Simulation summary

BaCaAlAu2 [I-4m2]; PBEsol; elastic tensor component C33: 74.15 GPa; elastic tensor component C44: 14.71 GPa; isotropically averaged Drude plasma energy: 3.652 eV; bare in-plane plasma frequency ωp,ab: 3.937 eV; unscreened plasma frequency along c: 3.003 eV; direction-averaged ρλ: 17.74 10⁻¹⁶ Ω m²
Cl1 Cu1 O2 Sr2 [R-3m, no. 166]; PBEsol; elastic tensor component C33: 85.00 GPa; elastic tensor component C44: 17.40 GPa; Poisson's ratio (Voigt–Reuss–Hill average): 0.338; aggregate compressional wave velocity VP: 4.484 km/s; polycrystalline shear wave velocity: 2.217 km/s; Debye temperature derived from elastic moduli: 269.7 K
Au1 In1 O2 [R-3m, no. 166]; HSE06; elastic tensor component C33: 354.9 GPa; elastic tensor component C44: 19.63 GPa; Poisson's ratio (Voigt–Reuss–Hill average): 0.369; aggregate compressional wave velocity VP: 4.467 km/s; polycrystalline shear wave velocity: 2.034 km/s; Debye temperature derived from elastic moduli: 278.4 K
Ca2 H4 Pt1 [I4/mmm, no. 139]; PBEsol; elastic tensor component C33: 121.9 GPa; elastic tensor component C44: 36.53 GPa; Poisson's ratio (Voigt–Reuss–Hill average): 0.232; aggregate compressional wave velocity VP: 4.410 km/s; polycrystalline shear wave velocity: 2.604 km/s; Debye temperature derived from elastic moduli: 378.8 K
Mn2 P1 [I4/mcm, no. 140]; PBEsol; elastic tensor component C33: 301.9 GPa; elastic tensor component C44: 102.9 GPa; Poisson's ratio (Voigt–Reuss–Hill average): 0.330; aggregate compressional wave velocity VP: 7.371 km/s; polycrystalline shear wave velocity: 3.710 km/s; Debye temperature derived from elastic moduli: 565.3 K
Ca1 Co3 Ge1 Sn1 [P-6m2, no. 187]; HSE06; elastic tensor component C33: 267.3 GPa; elastic tensor component C44: 88.58 GPa; Poisson's ratio (Voigt–Reuss–Hill average): 0.257; aggregate compressional wave velocity VP: 5.519 km/s; polycrystalline shear wave velocity: 3.155 km/s; Debye temperature derived from elastic moduli: 413.9 K
N2 Sn1 Ti3 [P63/mmc, no. 194]; PBEsol; elastic tensor component C33: 313.2 GPa; elastic tensor component C44: 110.7 GPa; Poisson's ratio (Voigt–Reuss–Hill average): 0.267; aggregate compressional wave velocity VP: 6.892 km/s; polycrystalline shear wave velocity: 3.885 km/s; Debye temperature derived from elastic moduli: 556.5 K
Ag4 Ca1 Sb2 [R-3m, no. 166]; PBEsol; elastic tensor component C33: 81.49 GPa; elastic tensor component C44: 13.69 GPa; Poisson's ratio (Voigt–Reuss–Hill average): 0.382; aggregate compressional wave velocity VP: 3.311 km/s; polycrystalline shear wave velocity: 1.446 km/s; Debye temperature derived from elastic moduli: 175.4 K
P1 Pt3 Y1 [P4mm, no. 99]; PBEsol; elastic tensor component C33: 331.8 GPa; elastic tensor component C44: 67.92 GPa; isotropically averaged Drude plasma energy: 4.021 eV; bare in-plane plasma frequency ωp,ab: 3.927 eV; unscreened plasma frequency along c: 4.203 eV; direction-averaged ρλ: 16.40 10⁻¹⁶ Ω m²
Ti6Ga2C [P4/mmm]; HSE06; elastic tensor component C33: 216.0 GPa; elastic tensor component C44: 89.14 GPa; Poisson's ratio (Voigt–Reuss–Hill average): 0.250; aggregate compressional wave velocity VP: 6.997 km/s; polycrystalline shear wave velocity: 4.042 km/s; Debye temperature derived from elastic moduli: 541.6 K
Cd2 Mg1 O3 [P-3m1, no. 164]; r²SCAN; elastic tensor component C33: 270.0 GPa; elastic tensor component C44: 64.19 GPa; Poisson's ratio (Voigt–Reuss–Hill average): 0.308; aggregate compressional wave velocity VP: 5.910 km/s; polycrystalline shear wave velocity: 3.111 km/s; Debye temperature derived from elastic moduli: 453.9 K
YNiSi [P4/nmm]; HSE06; elastic tensor component C33: 148.6 GPa; elastic tensor component C44: 51.15 GPa; Poisson's ratio (Voigt–Reuss–Hill average): 0.275; aggregate compressional wave velocity VP: 5.644 km/s; polycrystalline shear wave velocity: 3.143 km/s; Debye temperature derived from elastic moduli: 400.0 K